Computed values

compound  case  functional  remark  log10(k_rev/s⁻¹) at 300 °C, per site at unit coverages
SiH2I2(a) → SiH2I(a) + I(a) on Si-terminated t-MoSi2(112) predosed to a coverage of 12.1 O atoms/nm²  in-plane cell area 1.24 nm²  harmonic transition-state theory on RPBE//rev-vdW-DF2  the surface itself rearranges; the layer has a lower arrangement that the search missed; the barrier may be too high, as the path starts above the reactants' lowest state; the layer rearranges into a higher form than its reference, and a lower one may exist; may include a further rebuilding of the surface  -18.5
the reaction MoCp(CO)2* → Mo(CO)2* + (Cp)* on Mo(110) precovered with 11.4 O per nm²  1.75 nm² cell  harmonic transition-state theory on RPBE//rev-vdW-DF2  the layer rearranges into a higher form than its reference, and a lower one may exist; the layer has a lower arrangement that the search missed; the barrier may be far too high, as the path may not begin at the reactant's lowest pose  -1.8
the reaction acac* + N2H4* → Hacac* + NH2NH* on Cu(111)  Hacac: acetylacetone (enol), acac: acetylacetonate  harmonic transition-state theory on optB88-vdW//rev-vdW-DF2  the same calculation in rev-vdW-DF2 missed its lab check on barriers  10.1
reaction Co(iPr-amd)2* → Co(iPr-amd)* + iPr-amd* on Al/Co-terminated CoAl(110)  iPr-amd: N,N'-diisopropylacetamidinate  harmonic transition-state theory on RPBE//rev-vdW-DF2  the program warned about an electronic state; the saddle has no imaginary mode on a rigid slab; may be bound too weakly, as this method favours another spin; DFT didn't follow the whole path  -8.7